La6Sb3P2Se in C2/m; r²SCAN+rVV10; D(EF) with spin-orbit interaction 0.23 per eV per atom
tetragonal Ba2Zn4In3Al in P-4m2; r2SCAN meta-GGA; average Bader volume per Ba atom 27.6 Å^3; average Bader volume per Zn atom 21.9 Å^3; average Bader volume per In atom 27.7 Å^3; average Bader volume per Al atom 21.5 Å^3